At the PET-MAD-S 1.6 (machine-learned potential) level, Pb2AlNbO6 (space group Pmm2, no. 25) (biaxially strained by +1.5% in the (001) plane) shows a strain energy of 4.830 meV/atom and a direction-averaged in-plane stress σip (positive for tension) of 4.191 GPa.